We ran r2SCAN+rVV10 on an unsupported (111) nanosheet comprising 5 cationic layers of orthorhombic Pca21-HfO₂ (polar axis: c, surface substitution: one O by 2 Cl, substitutions per face: 1, cell area: 45 Å²) (remark: not checked against measurements) and found that its mean bond length of O bound to 3 cations (at the polarization's positive face) is 2.12 Å, its mean Bader charge of O bound to 3 cations (at the polarization's positive face) is -1.32 e, its mean bond length of O bound to 4 cations (at the polarization's positive face) is 2.18 Å and its mean Bader charge of O bound to 4 cations (at the polarization's positive face) is -1.36 e.